{"formula": "ruthenium metal", "sg": "P6₃/mmc", "case": "exchange of a solute Nb atom with a neighboring Ru vacancy, 2.64 Å jump with fractional vector 0.33, 0.67, 0.5", "xc": "RPBE + a wind-force scattering model", "remark": "the same calculation in r2SCAN missed its lab check; its sign is often wrong in transition metals", "electron-wind coefficient K = Z*_wind ρ for current along the jump (negative for a push along the electron flow) [μΩ-cm]": 114}
{"formula": "low-density amorphous InGaZnO₄ (5.24 g/cm³)", "case": "Zn atom (bonded to 4 O; 3.38 Å from the defect) at interstitial H (charge -1; as a hydroxyl; nearest metals In at 2.4 Å, In at 2.5 Å, Zn at 2.6 Å, Zn at 2.8 Å and Ga at 3.1 Å)", "xc": "LAK on r2SCAN geometries", "remark": "such values missed their lab check; a learned potential made the glass; metals trap two of the electrons, and in HSE06 such forms are almost never as stable as charge +1; includes a lasting rearrangement of the glass", "C_Q (e²qQ/h) of ⁶⁷Zn [MHz]": 32.4}
{"formula": "short-circuited W(110)/Pca2_1-Hf₀.₅Zr₀.₅O₂(001)/W(110) heterostructure", "case": "8 cation planes thick, ordered alloy, bcc W strained to fit the film, abrupt single-domain model, polarization counted from cubic fluorite, with W in place of all the outermost cations and 1 O added for each outermost cation at its top interface, polarized toward the top interface, planes counted from the interface that the polarization points away from", "xc": "r2SCAN+rVV10", "remark": "not checked against measurements", "polar cation–anion off-centring along the film normal in cation layer 8 [Å]": 0.37}
{"formula": "amorphous SiO₂ with 4.1 OH/nm²", "case": "bis(ethylcyclopentadienyl)ruthenium adsorbed on a full inhibitor layer of 1,3-dimethylimidazol-2-ylidene (bound by IMe + H* → C5H9N2*; 0.7 per nm²), 1.45 nm² cell", "xc": "ωB97M-V//r2SCAN+rVV10", "remark": "not checked against measurements; one patch of a glass that a learned potential made; the slab has a lower form", "energy change on adsorption of the intact molecule (negative if bound) [eV]": -1.04}
{"formula": "W(110) (clean surface)", "case": "reaction HfCl4 → HfCl3* + Cl* at a full inhibitor layer of benzaldehyde (bound by benzaldehyde → C7H5O* + ½ H2; 2.0 per nm²), less one molecule per cell,, 1.48 nm² cell, gas at 10 Pa", "xc": "transition-state theory on rev-vdW-DF2//r2SCAN+rVV10", "remark": "not checked against measurements; the product can fall back, so it assumes a further step that takes 1 s; with estimated vibrations", "log10 of the net rate per site in s⁻¹ at 150 °C, ignoring competing reactions": 0.2, "log10 of the net rate per site in s⁻¹ at 250 °C, ignoring competing reactions": 0.3, "log10 of the net rate per site in s⁻¹ at 350 °C, ignoring competing reactions": 0.3}
{"formula": "a free-standing (101) film of 8 cation layers cut from polar orthorhombic (Pca21) HfO2", "case": "polar axis c, with 3 HF taken up on each face per 36 Å² cell", "xc": "r2SCAN+rVV10", "remark": "not checked against measurements; it may have no barrier to the lower form; only metastable", "cation-plane spacing d(1–2), numbered inwards from the face at the positive end of the polarisation [Å]": 1.685, "cation-plane spacing d(2–3), numbered inwards from the face at the positive end of the polarisation [Å]": 1.832, "cation-plane spacing d(3–4), numbered inwards from the face at the positive end of the polarisation [Å]": 1.824, "cation-plane spacing d(4–5), numbered inwards from the face at the positive end of the polarisation [Å]": 1.857, "cation-plane spacing d(5–6), numbered inwards from the face at the positive end of the polarisation [Å]": 1.853, "cation-plane spacing d(6–7), numbered inwards from the face at the positive end of the polarisation [Å]": 1.889}
{"formula": "CH₃CHOH(ads) → CH₃CHO(ads) + H(ads) on the Mo(110) surface", "xc": "RPBE//rev-vdW-DF2", "remark": "not checked against measurements", "reaction energy relative to isolated adsorbed species, without coadsorbate interactions [eV]": -1.15}
{"formula": "an isolated pair of neutral F and Pb atoms", "case": "lowest electronic state found, relative to the separate atoms", "xc": "scalar-relativistic CCSD(T)", "remark": "not checked against measurements; lacks spin-orbit coupling, which matters here", "pair potential V(r) at r = 0.9 Å [eV]": 143.8, "pair potential V(r) at r = 1 Å [eV]": 90.30, "pair potential V(r) at r = 1.1 Å [eV]": 55.91, "pair potential V(r) at r = 1.2 Å [eV]": 32.76, "pair potential V(r) at r = 1.3 Å [eV]": 18.01, "pair potential V(r) at r = 1.4 Å [eV]": 8.733}
{"formula": "an extra Ru atom in hydrogenated amorphous silicon nitride (SiN:H) with 20% H", "case": "charge +4, Fermi level at mid-gap, mean over cells' lowest sites", "xc": "DD-PBE0 on r2SCAN geometries", "remark": "not checked against measurements; the glass is a bond-switching model; charge or spin leaves the guest in some cells; an electronic state is unsure", "insertion energy relative to an isolated Ru atom [eV]": 3.48}
{"formula": "a-In–Ga–Zn–O with cation ratio In:Ga:Zn = 1:1:4", "case": "Zn atom (bonded to 4 O; 2.89 Å from the defect) at interstitial H (charge -1; as H on metal; nearest metals Ga at 1.6 Å, Zn at 2.6 Å, Zn at 2.9 Å, Zn at 3.0 Å and Zn at 3.0 Å)", "xc": "LAK on r2SCAN geometries", "remark": "such values missed their lab check; a learned potential made the glass; usually not the lowest form at this charge", "C_Q (e²qQ/h) of ⁶⁷Zn [MHz]": 15.0}
{"formula": "titanium-doped o-Hf₀.₅Zr₀.₅O₂ (Pbcn), dopant content 6.25% of cation sites", "case": "clamped to the polar phase's (001) plane at -1% biaxial strain, in its own lowest orientation, one quasi-random Hf15Zr15Ti2O64 cell", "xc": "GGA-PBEsol", "remark": "not checked against measurements", "calculated band gap (counting any defect levels) [eV]": 3.55}
{"formula": "cubic diamond (carbon)", "case": "O_{C} defect", "xc": "r2SCAN with HSE06 band edges", "remark": "a charge may not be stable; an unsure finite-size correction; the host's gap may be too narrow", "(−1/−2) level relative to the valence band maximum [eV]": 5.20, "(−1/−2) level's depth below the conduction band minimum [eV]": 0.10}